{"formula": "Ni4PdPt", "sg": "C2/m", "xc": "PBEsol+Gutzwiller", "mass enhancement in the Gutzwiller approximation": 1.23, "T-linear electronic heat capacity coefficient per formula unit within the Gutzwiller approximation (GA) [mJ/(mol K²)]": 43.3, "single-axis root-mean-square local moment of the most magnetic atom in the Gutzwiller approximation [μB]": 1.15}